* As2S3 in Pna21, window: 150 450: HSE06+D3 (remark: relaxed again to a c axis 8% shorter than its try's) Raman shift of the strongest line from 150 to 450 cm⁻¹ calculated with HSE06 374 cm-1, HSE06-calculated scattering efficiency S of the strongest Raman band in the 150–450 cm⁻¹ region 1843.3 10⁻⁹ per cm and steradian, total Raman scattering efficiency in the 150–450 cm⁻¹ range (HSE06, LO modes excluded) 8371.5 10⁻⁹ per cm and steradian, integrated intensity of the strongest Raman peak between 150 and 450 cm⁻¹ relative to the whole spectrum (HSE06) 20 %, highest zone-centre vibrational wavenumber from HSE06, excluding the LO shift 408 cm-1